DFT results

compound & symmetry & system & theory & remark & result \\
\hline
Mo7Ni2Rh & P3m1, no. 156 & on the lattice of Ru7RhNi2 & DFT-HSE06 & - & near-Fermi-level density of states (DOS, window half-width ≈ 0.2 eV) 0.711 states/eV per atom \\
hexagonal close-packed Ru & - & +1.12% shear strain between [1-100] and [0001] & DFT (LDA) & - & near-Fermi-level density of states (DOS, window half-width ≈ 0.2 eV) 0.777 states/eV per atom; mean Fermi speed 6.707 10⁵ m/s; total energy per atom referenced to zero strain 1.115 meV/atom; τ 2.428 GPa \\
CuIr2Zr3 & Cmmm, no. 65 & - & optB88-vdW & - & near-Fermi-level density of states (DOS, window half-width ≈ 0.2 eV) 0.672 states/eV per atom \\
AlMn3V2 & P4/mmm, no. 123 & - & r2SCAN-L & doubtful & near-Fermi-level density of states (DOS, window half-width ≈ 0.2 eV) 0.590 states/eV per atom; electron spin polarization in an energy window around EF 18.37 %; largest local magnetic moment (spin contribution) 2.678 μ_B \\
Ti5In3 & Cmmm & - & rMS-RPBEl & - & near-Fermi-level density of states (DOS, window half-width ≈ 0.2 eV) 1.193 states/eV per atom \\
Ir2Mo5Ti & P-4m2, no. 115 & +4.5% uniaxial strain along [100], other dimensions held & DFT-r2SCAN & - & near-Fermi-level density of states (DOS, window half-width ≈ 0.2 eV) 0.991 states/eV per atom; total energy per atom referenced to zero strain 43.97 meV/atom; axial stress under uniaxial loading (tensile positive) 19.52 GPa \\
Cd2SeTe & - & sheet & DFT-r2SCAN & - & near-Fermi-level density of states (DOS, window half-width ≈ 0.2 eV) 0.179 states/eV per atom \\
Hf2RuGe2 & P4/mbm & - & BEEF-vdW & - & near-Fermi-level density of states (DOS, window half-width ≈ 0.2 eV) 0.333 states/eV per atom \\
CdGeNSr2 & P2_1/m, no. 11 & -2% biaxial strain in the (001) plane & DFT (LDA) & - & near-Fermi-level density of states (DOS, window half-width ≈ 0.2 eV) 0.434 states/eV per atom \\
Pd3Si4Y2Zn & P-4m2, no. 115 & - & OFR2 & - & near-Fermi-level density of states (DOS, window half-width ≈ 0.2 eV) 0.306 states/eV per atom \\
Ca2Ir4GaSi3 & P-4m2 & - & AM05 & - & near-Fermi-level density of states (DOS, window half-width ≈ 0.2 eV) 0.387 states/eV per atom \\
YbPd2Pt & P4/mmm & - & DFT-r2SCAN & doubtful: the average over energy may be far from the value at the Fermi level itself, and can even change the other way & near-Fermi-level density of states (DOS, window half-width ≈ 0.2 eV) 4.480 states/eV per atom \\
Au3Cu3Ni2 & P2/m, no. 10 & - & vdW-DF-cx & - & near-Fermi-level density of states (DOS, window half-width ≈ 0.2 eV) 0.618 states/eV per atom; electron spin polarization in an energy window around EF -22.08 %; largest local magnetic moment (spin contribution) 0.226 μ_B \\
Cr3Si-type NiV3 & - & - & LDA (VWN) & - & near-Fermi-level density of states (DOS, window half-width ≈ 0.2 eV) 1.493 states/eV per atom \\
Pt4ScSr3 & P4/mmm, no. 123 & - & DFT-r2SCAN & doubtful & near-Fermi-level density of states (DOS, window half-width ≈ 0.2 eV) 0.347 states/eV per atom \\
CCo2 & Pnnm, no. 58 & -1.6% uniaxial strain along [001] & DFT-PBEsol & - & near-Fermi-level density of states (DOS, window half-width ≈ 0.2 eV) 0.951 states/eV per atom; total energy per atom referenced to zero strain 2.392 meV/atom; axial stress under uniaxial loading (tensile positive) -5.000 GPa \\
MoRhCo6 & P4/mmm & - & LDA (VWN) & - & near-Fermi-level density of states (DOS, window half-width ≈ 0.2 eV) 1.427 states/eV per atom; electron spin polarization in an energy window around EF -3.17 %; largest local magnetic moment (spin contribution) 1.206 μ_B \\
BaPbMnZn2As2O2 & I4mm & - & WC & - & near-Fermi-level density of states (DOS, window half-width ≈ 0.2 eV) 0.155 states/eV per atom; electron spin polarization in an energy window around EF -32.17 %; largest local magnetic moment (spin contribution) 4.282 μ_B \\
IrLaPdSb2 & P4/nmm, no. 129 & -1.5% uniaxial strain along [001] & DFT-r2SCAN & - & near-Fermi-level density of states (DOS, window half-width ≈ 0.2 eV) 0.393 states/eV per atom; total energy per atom referenced to zero strain 1.838 meV/atom; axial stress under uniaxial loading (tensile positive) -1.325 GPa \\
Nb & Im-3m, no. 229 & +1.8% shear strain between [110] and [001] & LDA+SOC & - & near-Fermi-level density of states (DOS, window half-width ≈ 0.2 eV) 1.586 states/eV per atom; mean Fermi speed 5.405 10⁵ m/s \\
La4Ge2SSe & Cmmm & at 0.5 GPa & DFT-PBEsol & - & near-Fermi-level density of states (DOS, window half-width ≈ 0.2 eV) 0.309 states/eV per atom \\
GaInMn2 & P4/mmm, no. 123 & - & DFT-r2SCAN & - & near-Fermi-level density of states (DOS, window half-width ≈ 0.2 eV) 0.586 states/eV per atom; mean Fermi speed 4.837 10⁵ m/s; electron spin polarization in an energy window around EF -42.64 %; largest local magnetic moment (spin contribution) 3.569 μ_B \\
NbPd2 & Immm, no. 71 & at 9 GPa & r2SCAN-L & - & near-Fermi-level density of states (DOS, window half-width ≈ 0.2 eV) 0.594 states/eV per atom; mean Fermi speed 5.692 10⁵ m/s \\
InSb2Zn2 & I4/mmm, no. 139 & -2.4% biaxial strain in the (110) plane & DFT-r2SCAN & - & near-Fermi-level density of states (DOS, window half-width ≈ 0.2 eV) 0.330 states/eV per atom; total energy per atom referenced to zero strain 1.948 meV/atom; average in-plane normal stress (+ tensile, − compressive) -0.641 GPa \\
Pt5W & P4/mmm, no. 123 & at 5 GPa & vdW-DF3-opt1 & - & near-Fermi-level density of states (DOS, window half-width ≈ 0.2 eV) 1.184 states/eV per atom \\
A15 Nb3Pt & Pm-3n & - & DFT-r2SCAN & - & near-Fermi-level density of states (DOS, window half-width ≈ 0.2 eV) 1.263 states/eV per atom; Hill shear modulus 88.40 GPa; VRH-averaged elastic modulus E 233.6 GPa; elastic modulus C11 398.6 GPa; elastic modulus C12 126.9 GPa; elastic modulus C44 65.85 GPa \\
CrMoPt6 & P-6m2 & - & DFT-HSE06 & - & near-Fermi-level density of states (DOS, window half-width ≈ 0.2 eV) 0.667 states/eV per atom; electron spin polarization in an energy window around EF 13.77 %; largest local magnetic moment (spin contribution) 3.529 μ_B \\
GaIr2LaSi & I4mm, no. 107 & - & LAK & - & near-Fermi-level density of states (DOS, window half-width ≈ 0.2 eV) 0.400 states/eV per atom \\
Ti3MoCo4 & R-3m & - & DFT-r2SCAN & - & near-Fermi-level density of states (DOS, window half-width ≈ 0.2 eV) 0.535 states/eV per atom; electron spin polarization in an energy window around EF 54.21 %; largest local magnetic moment (spin contribution) 1.581 μ_B \\
Ag2Ba3Bi4 & C2/m, no. 12 & - & optB88-vdW & - & near-Fermi-level density of states (DOS, window half-width ≈ 0.2 eV) 0.297 states/eV per atom \\
B2FeMo2 & P4/mbm, no. 127 & +2.4% biaxial strain in the (110) plane, other dimensions held & DFT-PBEsol & - & near-Fermi-level density of states (DOS, window half-width ≈ 0.2 eV) 0.564 states/eV per atom; electron spin polarization in an energy window around EF -31.94 %; largest local magnetic moment (spin contribution) 1.713 μ_B; total energy per atom referenced to zero strain 25.79 meV/atom; average in-plane normal stress (+ tensile, − compressive) 15.96 GPa \\
WMo4 & C2/m & - & DFT (LDA) & - & near-Fermi-level density of states (DOS, window half-width ≈ 0.2 eV) 0.623 states/eV per atom \\